Calculated properties

Al2SnS4 in P4/n was studied in r²SCAN+rVV10, where its density equals 3.15 g cm⁻³ and its cohesive energy (E_coh) equals 4.33 eV/atom.
Within r²SCAN+rVV10, IrIn31Sb32 in C2 is found to have a density of 5.77 g cm⁻³, a decomposition energy (negative if stable) of 40 meV atom⁻¹, a cohesive energy (E_coh) of 2.97 eV/atom and a DOS at the Fermi level of 0.11 per eV per atom.